Calculated properties

Q: What does r2SCAN+rVV10 give for the reaction C-C + HBr → C-Br + H-C of one molecule with one C-C bond in hydrogenated amorphous carbon (a-C:H) with 36% H (modelled as C96H54) (at one 1.58 Å bond picked for a low transition state, with the attacked C bonded to 4 C, and the leaving C to 1 H and 2 C at angles of 110° and 125° to the bond, with the molecule beside it, before it reacts) (remark: the glass is a bond-switching model; the molecule is no longer intact at the start)?
A: The distance from the attacked C to the leaving C is 1.59 Å, the distance from the attacked C to the molecule's Br is 4.63 Å, the distance from the molecule's Br to the transferred H is 2.45 Å and the distance from the leaving C to the transferred H is 1.10 Å.